Task: estimate the r2SCAN meta-GGA result for N_O in a-InGaZnO4 (at an O site originally bonded to Ga at 1.89 Å, Zn at 2.07 Å, In at 2.13 Å, Zn at 2.15 Å) (remark: a learned potential made the glass; not checked against measurements, and a related check on crystals missed; a single hole may be bound too weakly; one site in one model).
Answer: (0/1+) thermodynamic transition level below the conduction band edge 0.66 eV, (1-/0) thermodynamic transition level below the conduction band edge 0.31 eV, (0/1+) thermodynamic transition level above the valence band edge 0.72 eV and (1-/0) thermodynamic transition level above the valence band edge 1.07 eV

Q: What does PBEsol ΔSCF on HSE06 geometries give for a Si atom (bonded to 4 Si at 2.34 to 2.35 Å; 2.6 Å from the defect's centre; 6.5 Å into the Si0.75Ge0.25 from the interface) at interstitial H (charge -1; 8.5 Å into the Si0.75Ge0.25 from the interface) in a stack of Si0.75Ge0.25(110)/SiO2 heterostructure with the Si0.75Ge0.25 epitaxially strained to Si (remark: atoms' shifts narrowly missed their lab check; one small model of the interface; the frozen core made Si's shifts 12% too large in test molecules)?
A: The Si 2p core-level shift relative to the same atom in the defect-free structure is -0.49 eV, the ΔEB^initial(Si 2p) vs. the same atom without the defect is -0.46 eV and the final-state (screening) contribution to the Si 2p binding energy shift relative to the same atom in the defect-free structure is -0.03 eV.

Q: What does rev-vdW-DF2 give for the band of the C-N stretch of N bonded to C and Mo (mixed with the skeletal bend at C bonded to three C and N; Mo-N stretch of N bonded to C and Mo; one mode per cell) at the reacting site after the step O-H* + Mo(NtBu)2(NMe2)2 → O-Mo(NtBu)2(NMe2)* + HNMe2 on α-cristobalite SiO2(101) slab bearing 4.9 single silanols (≡Si-OH) per square nanometer of surface (1.6 nm² cell) (remark: not checked against measurements; the product may have lower forms)?
A: The IR intensity per cell with the field normal to the surface is 4.0 km/mol.

Task: estimate the PBE0-D3(BJ)//ωB97X-D3(BJ) result for the addition channel of the gas-phase MoO2Cl2 + NH3 reaction leading to Mo(NH2O)(OH)Cl2 (remark: not checked against measurements).
Answer: ΔH_rxn at 298 K 174.3 kJ/mol

Q: What does ωB97M-V//r²SCAN+rVV10 give for Si2H6 on beta-Si3N4 (0001) having 6.0 OH/nm² plus 6.0 NH/nm² (coverage 0.67 per nm², intact) (remark: not checked against measurements; the surface is metastable, as it has a lower form)?
A: The electronic adsorption energy ΔE_ads, exothermic negative is -0.45 eV.

Q: What does rev-vdW-DF2//r²SCAN+rVV10 give for the removal of one surface atom as HfF4(g) on initially bare a-HfO2 after replacement of 10.0 O/nm² with F (2 F per O replaced) (1.20 nm² cell) (remark: not checked against measurements; a rebuilt layer, which a real surface needn't reach; an upper bound; one patch of a glass that a learned potential made; the slab may be too thin)?
A: The lowest removal energy found among the sites, with any ligands supplied by the surface is 1.79 eV.

Task: estimate the r²SCAN ΔSCF result for B_Ge–Sn_Ge in diamond-cubic Ge [Fd-3m] (at the measured lattice, charge -1, atom: Sn with 1 B at 2.30 Å and 3 Ge at 2.61 Å, part of the defect) (remark: such values missed their lab check, which had only other elements; one k-point can split like atoms by about 0.3 eV).
Answer: Sn 3d core-level binding energy shift relative to substitutional Sn on the Ge site in charge state 0 -0.28 eV, Sn 3d initial-state CLS vs. Sn_Ge (q = 0) -0.31 eV and Sn 3d XPS shift due to final-state effects (referenced to tin substituting for germanium in the 0 charge state) 0.03 eV

Task: estimate the r2SCAN meta-GGA result for amorphous Ga2O3 containing an H_i defect (charge +1, as a hydroxyl whose O is bonded to Ga at 1.89 Å, Ga at 1.99 Å, with the next O 1.97 Å from H) (remark: a learned potential made the glass; this method's wavenumbers just missed their lab check).
Answer: calculated harmonic O-H stretch frequency 3381 cm⁻¹, O-H bond length 0.985 angstrom and net Bader charge of H 0.63 e

Task: estimate the r2SCAN meta-GGA result for the (11-24) twin boundary in WC-type WC (remark: a lower structure may exist).
Answer: r_max of interstitial sites (site centre to nearest nucleus) 1.84 angstrom

Q: What does transition-state theory on optB88-vdW//r²SCAN+rVV10 (no better than guessing on published processes) give for the initial uptake of MoCl5 after the inhibitor thiophene (100 Pa; a full layer wherever it stays) on W(110) (bare) against a-Si3N4 terminated by NH2 at 4.3 per nm² and NH at 4.3 per nm² (precursor at 10 Pa) (remark: r2SCAN+rVV10 missed its lab check on sticking probabilities; first steps on ideal surfaces, not a film's selectivity; one patch of a glass that a learned potential made; the limits are for a further step that takes 1 s or no time; the slab has a lower form; this approach missed its lab check on selectivity; uptake on Si3N4 may be too high; uptake on W(110) is rough)?
A: The lower bound on log10 of the ratio of uptake rates, W(110) to Si3N4, at 250 °C is -1.4, the lower bound on log10 of the ratio of uptake rates, W(110) to Si3N4, at 400 °C is -5.0, the lower bound on log10 of the ratio of uptake rates, W(110) to Si3N4, at 550 °C is -6.9, the upper limit of log10 of the uptake rate on W(110) over that on Si3N4 at 250 °C is 0.0, the upper limit of log10 of the uptake rate on W(110) over that on Si3N4 at 400 °C is 0.0 and the upper limit of log10 of the uptake rate on W(110) over that on Si3N4 at 550 °C is 0.4.

Q: What does ωB97M-V//ωB97X-D3(BJ) give for the gas-phase ion-pair formation e⁻ + PHBr → PH⁺ + Br⁻ + e⁻ (remark: not checked against measurements)?
A: The thermodynamic threshold energy at 0 K is 9.46 eV.

Q: What does PBEsol ΔSCF on r²SCAN geometries give for a Ga_i center in zinc-blende GaAs (charge +1, atom: Ga with 4 As at 2.41 to 2.55 Å and 1 Ga at 2.64 Å, bonded to the defect's own Ga) (remark: such values missed their lab check, which had only other elements; one k-point can split like atoms by about 0.3 eV)?
A: The Ga 2p core-electron binding energy shift (ΔCEBE) relative to the pristine lattice is 0.32 eV.

Task: estimate the r2SCAN meta-GGA result for the face-centred cubic Rh(111) / O / face-centred cubic Rh(111) stack with O at 28.4 × 10¹⁴ cm⁻² (listed from the bottom up, close-packed rows parallel, the two leads twinned) (remark: an idealized interface).
Answer: Bader charge per area on the O (positive = electron loss) -26.4 e/nm²

Q: What does rev-vdW-DF2 give for the surface reaction SiCl3N(C(CH3)(NCH3))(CH3)(ads) → SiCl2N(C(CH3)(NCH3))(CH3)(ads) + Cl(ads) on CoSi2(111) with Si termination (remark: not checked against measurements; a lower, chelated state may have been missed)?
A: The reaction energy at infinite separation of the adsorbed species is -1.58 eV.

Q: What does binary-encounter-Bethe (BEB) theory on Hartree-Fock orbitals with an ωB97M-V threshold give for gaseous InMe(OMe) (name: methoxo(methyl)indium) (remark: not checked against measurements)?
A: The total electron-impact ionization cross section at 8 eV is 0.0649 Å², the total electron-impact ionization cross section at 10 eV is 0.371 Å², the total electron-impact ionization cross section at 12 eV is 0.886 Å², the total electron-impact ionization cross section at 15 eV is 1.94 Å², the total electron-impact ionization cross section at 20 eV is 4.31 Å² and the total electron-impact ionization cross section at 30 eV is 7.66 Å².

Task: estimate the DD-PBE0 on HSE06 geometries result for a Fe_Zr center in monoclinic ZrO2 (charge +2, spin 3, about C1 symmetry, nucleus: Zr with 7 O at 2.04 to 2.28 Å, 3.13 Å from the atom with the most spin) (remark: hardly checked against measurements for such a metal; the isotropic part is numerically unsure by about 3 MHz; the isotropic part lacks core polarization).
Answer: ⁹¹Zr Fermi contact term A_iso -2.56 MHz

Task: estimate the transition-state theory on rev-vdW-DF2//r²SCAN+rVV10 result for the reaction GeH4(g) → GeH3* + H* (dissociative adsorption; GeH3 goes to the Ga atom and H to the N atom) at two bonded surface atoms (bare Ga and bare N) on bare GaN(11-20) (1.14 nm² cell) (remark: r2SCAN+rVV10 missed its lab check on barriers).
Answer: log10 of the gas-surface reaction rate per available site (s⁻¹) at a reactant partial pressure of 1 Torr and 700 °C 1.9, log10 of the gas-surface reaction rate per available site (s⁻¹) at a reactant partial pressure of 1 Torr and 900 °C 2.2, log10 of the gas-surface reaction rate per available site (s⁻¹) at a reactant partial pressure of 1 Torr and 1100 °C 2.4, base-10 log of the elementary-step rate constant, in s⁻¹, from the adsorbed initial state at 700 °C 9.6, base-10 log of the elementary-step rate constant, in s⁻¹, from the adsorbed initial state at 900 °C 10.1 and base-10 log of the elementary-step rate constant, in s⁻¹, from the adsorbed initial state at 1100 °C 10.5

Task: estimate the r²SCAN-D4//PBE0-D3(BJ) result for the gas-phase reaction [Ti(CF3)4]2 → 2 Ti(CF3)4 (remark: not checked against measurements; the functionals disagree widely; a species has a lower, rearranged form).
Answer: ΔH_diss at 298 K 219.6 kJ/mol

Task: estimate the rev-vdW-DF2 on r²SCAN+rVV10 geometries result for one CH4 molecule in CH2-bridged OSG (SiCOH) with CH2 at 25% of the bridging sites (modeled as Si32C16O48H32) (at one cell's bottleneck, in a ring of 11 Si, 5 C and 6 O atoms, centred 1.43 Å from the nearest atom of the undisturbed glass, closest contact H to H 1.79 Å) (remark: not checked against measurements; the glass is a bond-switching model).
Answer: Ea for permeation (highest transition state on the easiest route through the glass vs. the free gas) 1.26 eV and diffusion energy barrier ΔE_diff (top of the easiest pathway through the glass, with the lowest-energy site as zero) 1.59 eV

Task: estimate the scalar-relativistic ωB97M-V result for an isolated Tc⁰–Bi⁰ atom pair (lowest electronic state found, relative to the separate atoms) (remark: not checked against measurements).
Answer: interaction potential at an internuclear distance of 0.4 Å 8057.1 eV, interaction potential at an internuclear distance of 0.45 Å 5634.1 eV, interaction potential at an internuclear distance of 0.5 Å 4057.1 eV, interaction potential at an internuclear distance of 0.6 Å 2259.0 eV, interaction potential at an internuclear distance of 0.7 Å 1313.7 eV and interaction potential at an internuclear distance of 0.8 Å 780.1 eV

Q: What does ωB97M-V//ωB97X-D3(BJ) give for the gas-phase dissociation SiMeCl → SiCl + CH3 (remark: not checked against measurements)?
A: The bond dissociation energy (BDE) at 0 K is 3.20 eV.

Task: estimate the PBE0-D3(BJ)//ωB97X-D3(BJ) result for the gas-phase dissociative electron attachment e⁻ + MoCpF2 → MoCpF⁻ + F (remark: not checked against measurements; a ground state's spin is unsure).
Answer: thermodynamic threshold energy at 0 K 4.35 eV

Task: estimate the rev-vdW-DF2 result for cyclo[C(CHCH2)CCHCHCH]* → cyclo[C(CHCH2)CCCHCH]* + H* on Ru(10-15).
Answer: transition-state C–H bond length for the bond being broken 1.58 angstrom, ν_imag of the transition state (magnitude, slab frozen) 832 cm⁻¹, net Bader charge of the adsorbate at the transition state -0.94 e and ZPE difference between transition state and initial state -0.14 eV

Q: What does DD-r²SCAN give for a N_i center in β-SiC (in its lowest form at each charge) (remark: the spin is unsure; not checked against measurements)?
A: The minimum principal component of the elastic dipole tensor, charge state +1, Fermi level at the valence band maximum (positive for expansion) is 5.8 eV, the intermediate principal value of the force dipole tensor (elastic dipole, positive for dilation of the crystal) in the +1 charge state, EF at the valence band top is 14.5 eV and the elastic dipole tensor, max. principal value (q = +1, EF at VBM, > 0 for expansion) is 25.4 eV.